tetragonal magnesium beryllium telluride MgBeTe₂ (I4̄2d) | at 0 K, r2SCAN | largest clamped Pockels coefficient r 0.67 pm/V | largest clamped n³r over the permittivity along the field 1.20 pm/V | clamped n³r in the best direction 9.78 pm/V
orthorhombic K₂S₃ (potassium trisulfide) (Cmc2₁) | at 0 K, r2SCAN+rVV10 | largest clamped Pockels coefficient r 14.86 pm/V | largest clamped n³r 124.8 pm/V | clamped n³r over the permittivity along the field in the best direction 17.794 pm/V
monoclinic Cs₂NdP₅O₁₅ (Cc) | at 0 K, r2SCAN | largest clamped Pockels coefficient r 1.12 pm/V | largest clamped n³r over the permittivity along the field 0.71 pm/V | clamped n³r in the best direction 4.77 pm/V
NaInSnO4 (Pmc21) | at 0 K, r2SCAN+rVV10 | largest clamped Pockels coefficient r 1.06 pm/V | largest clamped n³r 7.3 pm/V | clamped n³r over the permittivity along the field in the best direction 0.66 pm/V